compound  system  functional  remark  (0/2−) CTL below the CBM [eV]  (0/−) CTL below the CBM [eV]  (−/2−) CTL below the CBM [eV]
an interstitial O2 molecule in amorphous In-Ga-Zn oxide (In:Ga:Zn = 2:1:3)  at a site beside a void where it rests at charge 0 as a triplet O2 molecule, with O bonded to In at 2.63 Å, and O bonded to no metal  HSE06 (relaxed in HSE06)  a learned potential made the glass; not checked against measurements, and a related check on crystals missed; one site in one model  0.71  0.75  0.67